We ran PBE+D4 on AgAuBi₂Sr₂(11-20) (space group P-6m2, hexagonal) (9.8 Å film) and found that its valence band maximum below the vacuum level is 3.8 eV. We ran r²SCAN on a neutral indium-on-silver antisite in φ-AgIn₂ (24-atom cell) and found that its N(E) within ~0.4 eV of E_F is 0.364 states/eV per atom.